First-principles data

DFT (r2SCAN) predicts that orthorhombic Mo1 Ru2 Ti1 in No. 63 (in the unit cell of TiTaRu₂) has a mean distance to the closest neighbouring atom of 2.615 Å and an average nearest-neighbor distance at the 8-coordinate Mo site of 2.736 Å.

DFT (r2SCAN) gives tetragonal BaO₂ (under uniaxial strain of -3% in the [100] direction, other dimensions fixed) a mean distance to the closest neighbouring atom of 1.889 Å, a shortest O–X distance (X in the first shell) of 1.491 Å and a longest O–neighbour distance in the first coordination sphere of 1.491 Å.

DFT (r2SCAN) predicts that monoclinic Ca1 F1 Mg1 O4 P1 in No. 15 ([100], [010] shear strain component = +2.25%) has a mean distance to the closest neighbouring atom of 1.713 Å, a shortest Mg–X distance (X in the first shell) of 1.879 Å and a longest Mg–neighbour distance in the first coordination sphere of 2.129 Å.

DFT (r2SCAN) gives In5GaP4As2 in P3m1 (on the lattice of In5GaP4Sb2) a mean distance to the closest neighbouring atom of 2.591 Å and an average nearest-neighbor distance at the 4-coordinate As site of 2.672 Å.